| formula | space group | case | functional | remark | result |
|---|---|---|---|---|---|
| Mo2Ti6SiC3 | No. 5 | neutral Si_C (next to 1 Mo and 5 Ti), 24-atom cell | DFT (PBEsol) | - | density of states within about 0.4 eV of the Fermi level 0.698 states/eV per atom |
| ordered Li2S0.5Se0.5 | No. 123 | (101) slab, 10.0 Å film | DFT-LDA | doubtful: it includes the strain energy of another functional's geometry | surface energy 0.4 J/m2 |
| CoRhCaP2 | No. 119 | (100) slab, 5.8 Å film | DFT (PBEsol) | - | surface energy 1.5 J/m2 |
| Cu4Ni4Pt | No. 139 | (100) slab, 7.6 Å film | r2SCAN meta-GGA | doubtful | work function 4.2 eV |
| cubic barium zirconium oxide | - | Rh_Zr, 1 in 7 | HSE06 hybrid DFT | doubtful: two programs disagree under PBEsol | substitution energy 8.7 eV |
| Sc2SbS | R3m | (11-20) surface, 3.7 Å film | HSE06 hybrid DFT | - | work function 3.9 eV |
| Y3LaCa4Te7S | No. 8 | far pair | rev-vdW-DF2 | doubtful: it includes the strain energy of another functional's geometry | interaction energy of the pair (negative for attraction) 0.065 eV |
| ScAl2N3 | P3m1 | neutral Sc vacancy (site 2 of 2), 48-atom cell, from the pure elements | DFT-LDA | doubtful: it includes the strain energy of another functional's geometry | formation energy 10.4 eV |